Simulation summary

* amorphous HfO2 surface at a coverage of 6.7 F atoms per nm², intact adsorbed MoF6, adsorbate coverage of 0.84 per nm²: r2SCAN on r2SCAN+rVV10 geometries (remark: one small patch, and a learned potential made the glass; the surface is metastable, as it has a lower form; a bond of the surface opens) E_vac(with adsorbate) − E_vac(without adsorbate) 0.85 eV